DFT results

ZrTiTe4 (space group P2/m), V substituting for Zr, 1 in 4 | HSE06 | density of states within about 0.4 eV of the Fermi level 0.180 states/eV per atom | spin polarisation near the Fermi level 4.13 % | net spin moment of the cell 2.004 μB | largest spin moment on one atom 2.056 μB
Ti6RuCu5 (space group P4mm), neutral Ti-on-Ru antisite, 48-atom cell, from the pure elements | PBEsol | formation energy 0.8 eV
Ti3PdNi3P4 (space group Pm) | SevenNet-l3i5 (machine-learned potential) | elastic Debye temperature 452.3 K
Sc₄InGa₃N₈ (space group #156), neutral vacant N site (site 3 of 8), 48-atom supercell, referenced to the pure elements | HSE06 (remark: doubtful: it includes the strain energy of another functional's geometry) | formation energy 4.8 eV
CdZn₂O₃ (space group #6), N replacing O (site 4 of 6), x_N = 8.33% | r2SCAN+D4 | calculated gap between filled and empty levels 0.170 eV
WCo (space group R-3m), (11-20) surface, 4.0 Å film | HSE06 (remark: doubtful: it includes the strain energy of another functional's geometry) | surface energy 2.7 J/m²
lithium magnesium nitride (LiMgN) (space group #216), neutral vacant N site, supercell size: 48 atoms | r2SCAN | mean outward shift of the defect site's first shell of neighbours 0.093 Å | largest shift of a host atom 0.132 Å
pyrite-type palladium dinitride (space group #205) | r2SCAN | lattice constant a 5.028 Å
Zn₂Ge₂P₃As (space group #5) | HSE12 | calculated band gap 2.0 eV
wolframite-type scandium orthoniobate, vanadium replacing Sc, 1 out of 4 | r2SCAN+D3(BJ) | net spin moment of the cell 2 μB | largest spin moment on one atom 1.607 μB
Sc₃Zn₂Ga (space group #164) | BEEF-vdW | density of states within about 0.2 eV of the Fermi level 0.814 states/eV per atom
Ti₃Pt (space group #223), Mo replacing Ti, 1 out of 24 | HSE06 (remark: doubtful: it includes the strain energy of another functional's geometry) | substitution energy 0.0 eV
Ag2PbBr4 (space group C2/m) | PET-MAD-S 1.6 (machine-learned potential) | formation energy -0.8 eV per atom
Sc₄Ge₂N (space group #139), S replacing N, 1 out of 5 | r2SCAN | lattice constant a 4.311 Å | lattice constant c 14.25 Å | mean distance from the doped site to its 6 nearest neighbours 2.367 Å | change in volume per atom 3.532 %
SnGe₁₁ (space group #157), Si replacing Ge (site 3 of 5), 1 out of 66 | SevenNet-0 (machine-learned potential) | substitution energy 0.0 eV
Na₂Li₂CaBi₂(112̄0) (space group #166), thickness t = 7.4 Å | PBEsol | ionization potential 3.8 eV